* gas-phase dissociative ionization e⁻ + Fe(C6H6)(C4H6) → Fe(C6H6) + 1,3-C4H6⁺ + 2 e⁻, ligand: butadiene: PBE0-D3(BJ)//ωB97X-D3(BJ) (remark: not checked against measurements; the double hybrid and the other functionals disagree) thermochemical onset at 0 K 10.80 eV
* gas-phase dissociative ionization e⁻ + MnCp(CO)2(OH2) → MnCp(CO)2⁺ + H2O + 2 e⁻: ωB97M-V//ωB97X-D3(BJ) (remark: not checked against measurements; a ground state's spin is unsure) thermochemical onset at 0 K 7.09 eV
* gas-phase ion-pair formation e⁻ + LaCp2Br → LaCp2⁺ + Br⁻ + e⁻: PBE0-D3(BJ)//ωB97X-D3(BJ) (remark: not checked against measurements) thermochemical onset at 0 K 6.07 eV
* gas-phase dissociative electron attachment e⁻ + S(OEt)2 → S(OEt)⁻ + OEt: r²SCAN-D4//ωB97X-D3(BJ) (remark: not checked against measurements; a structure keeps a stray imaginary mode) thermochemical onset at 0 K 0.92 eV
* the gas-phase dissociative ionization e⁻ + NiF(iPr-amd) → Ni(iPr-amd) + F⁺ + 2 e⁻, iPr-amd: N,N'-diisopropylacetamidinato: r²SCAN-D4//ωB97X-D3(BJ) (remark: not checked against measurements) thermochemical onset at 0 K 22.82 eV
* gas-phase dissociative ionization e⁻ + Cu(nacnac)(PF3) → Cu(PF3)⁺ + nacnac + 2 e⁻, nacnac: N,N'-dimethyl-2,4-pentanediiminato: PBE0-D3(BJ)//ωB97X-D3(BJ) (remark: not checked against measurements) thermochemical onset at 0 K 10.89 eV
* the gas-phase ion-pair formation e⁻ + Pt(MeCp)Me2(NH2) → Pt(MeCp)Me2⁺ + NH2⁻ + e⁻: PBE0-D3(BJ)//ωB97X-D3(BJ) (remark: not checked against measurements) thermochemical onset at 0 K 8.17 eV
* gas-phase dissociative electron attachment e⁻ + Ti(GeH3)(NMe2)3 → Ti(NMe2)3⁻ + GeH3: r²SCAN-D4//ωB97X-D3(BJ) (remark: not checked against measurements; a ground state's spin is unsure) thermochemical onset at 0 K 2.54 eV
* the gas-phase dissociative ionization e⁻ + CoCp(C2Me2) → Co(C2Me2)⁺ + Cp + 2 e⁻, C2Me2: 2-butyne: B2GP-PLYP-D3(BJ)//ωB97X-D3(BJ) (remark: not checked against measurements; a ground state's spin is unsure; spin-contaminated) thermochemical onset at 0 K 9.41 eV
* gas-phase ion-pair formation e⁻ + Se(tBu)2 → Se(tBu)⁻ + tBu⁺ + e⁻: CCSD(T)//ωB97X-D3(BJ) (remark: not checked against measurements) thermochemical onset at 0 K 7.31 eV
* gas-phase ion-pair formation e⁻ + PhPO3H2 → C6H6O2P⁺ (SMILES O=[P](O)c1ccccc1) + OH⁻ + e⁻, parent molecule: phenylphosphonic acid: CCSD(T)//ωB97X-D3(BJ) (remark: not checked against measurements) thermochemical onset at 0 K 10.24 eV
* gas-phase dissociative ionization e⁻ + SiCl4(NHMe2) → SiCl4⁺ + HNMe2 + 2 e⁻: CCSD(T)//ωB97X-D3(BJ) (remark: not checked against measurements) thermochemical onset at 0 K 11.72 eV
* gas-phase dissociative attachment (e + Mn(OH)(CO)3 → OH + Mn(CO)3⁻): CCSD(T)//ωB97X-D3(BJ) (remark: not checked against measurements; some of this molecule's thresholds have a large triples correction; a ground state's spin is unsure) thermochemical onset at 0 K 3.44 eV
* gas-phase dissociative ionization e⁻ + La(SiMe3)Cl2 → LaCl2⁺ + SiMe3 + 2 e⁻: PBE0-D3(BJ)//ωB97X-D3(BJ) (remark: not checked against measurements) thermochemical onset at 0 K 8.19 eV
* gas-phase dissociative ionization e⁻ + BMe3(NHMe2) → BMe2(NHMe2) + CH3⁺ + 2 e⁻: CCSD(T)//ωB97X-D3(BJ) (remark: not checked against measurements) thermochemical onset at 0 K 13.90 eV
* the gas-phase dissociative electron attachment e⁻ + NbPhF4 → NbPhF3 + F⁻: r²SCAN-D4//ωB97X-D3(BJ) (remark: not checked against measurements) thermochemical onset at 0 K 2.27 eV
* gas-phase dissociative ionization e⁻ + MnCp(CO)2(PF3) → MnCp(CO)(PF3)⁺ + CO + 2 e⁻: PBE0-D3(BJ)//ωB97X-D3(BJ) (remark: not checked against measurements; the double hybrid and the other functionals disagree; a ground state's spin is unsure) thermochemical onset at 0 K 8.82 eV
* gas-phase dissociative ionization e⁻ + InBr3(NHMe2) → InBr2(NHMe2)⁺ + Br + 2 e⁻: CCSD(T)//ωB97X-D3(BJ) (remark: not checked against measurements) thermochemical onset at 0 K 10.13 eV
* dissociative ionization of gaseous Pt(CO)3(NH3) by electron impact to give Pt(CO)2(NH3) + CO⁺ + 2 e⁻: CCSD(T)//ωB97X-D3(BJ) (remark: not checked against measurements) thermochemical onset at 0 K 14.60 eV
* the gas-phase dissociative ionization e⁻ + AlMe2(iPr-amd) → AlMe2⁺ + iPr-amd + 2 e⁻, iPr-amd: N,N'-diisopropylacetamidinato: ωB97M-V//ωB97X-D3(BJ) (remark: not checked against measurements) thermochemical onset at 0 K 11.32 eV
* the gas-phase dissociative ionization e⁻ + InCl2(iPr-amd) → InCl(iPr-amd)⁺ + Cl + 2 e⁻, iPr-amd: N,N'-diisopropylacetamidinato: B2GP-PLYP-D3(BJ)//ωB97X-D3(BJ) (remark: not checked against measurements) thermochemical onset at 0 K 10.24 eV
* gas-phase ion-pair formation e⁻ + Sb(NMe2) → Sb⁻ + NMe2⁺ (rearranged) + e⁻: B2GP-PLYP-D3(BJ)//ωB97X-D3(BJ) (remark: not checked against measurements; a ground state's spin is unsure) thermochemical onset at 0 K 6.67 eV
* gas-phase dissociative ionization e⁻ + LaH(OEt)2 → LaH(OEt) + OEt⁺ (rearranged) + 2 e⁻: PBE0-D3(BJ)//ωB97X-D3(BJ) (remark: not checked against measurements) thermochemical onset at 0 K 10.95 eV
* gas-phase dissociative electron attachment e⁻ + BMe2(CH2tBu) → BMe(CH2tBu)⁻ + CH3: CCSD(T)//ωB97X-D3(BJ) (remark: not checked against measurements) thermochemical onset at 0 K 3.99 eV
* the gas-phase dissociative ionization e⁻ + Hf(SiCl3)(NMe2)3 → Hf(SiCl3)(NMe2)2 + NMe2⁺ (rearranged) + 2 e⁻: PBE0-D3(BJ)//ωB97X-D3(BJ) (remark: not checked against measurements) thermochemical onset at 0 K 10.23 eV
* gas-phase dissociative ionization e⁻ + As(NEtMe)2(OH) → As(NEtMe)(OH)⁺ + NEtMe + 2 e⁻: PBE0-D3(BJ)//ωB97X-D3(BJ) (remark: not checked against measurements) thermochemical onset at 0 K 8.65 eV
* gas-phase dissociative ionization e⁻ + InMe(NMe2)2 → InMe(NMe2) + NMe2⁺ (rearranged) + 2 e⁻: ωB97M-V//ωB97X-D3(BJ) (remark: not checked against measurements) thermochemical onset at 0 K 8.25 eV
* the gas-phase dissociative electron attachment e⁻ + Se(OH)(OtBu) → Se(OH)⁻ + OtBu: PBE0-D3(BJ)//ωB97X-D3(BJ) (remark: not checked against measurements) thermochemical onset at 0 K 0.72 eV
* gas-phase electron-impact dissociative ionization e + HfCl3(O2CH) → HfCl2(O2CH)⁺ + Cl + 2e: CCSD(T)//ωB97X-D3(BJ) (remark: not checked against measurements) thermochemical onset at 0 K 11.86 eV
* gas-phase dissociative ionization e⁻ + TiEt4 → TiEt3 + C2H5⁺ + 2 e⁻: ωB97M-V//ωB97X-D3(BJ) (remark: not checked against measurements) thermochemical onset at 0 K 10.49 eV
* gas-phase dissociative ionization e⁻ + TePh2 → TePh⁺ + Ph + 2 e⁻: ωB97M-V//ωB97X-D3(BJ) (remark: not checked against measurements) thermochemical onset at 0 K 10.62 eV
* gas-phase dissociative electron attachment e⁻ + Cu(acac)(C2Me2) → Cu(acac)⁻ + MeC≡CMe, C2Me2: 2-butyne, acac: acetylacetonato: PBE0-D3(BJ)//ωB97X-D3(BJ) (remark: not checked against measurements) thermochemical onset at 0 K 1.28 eV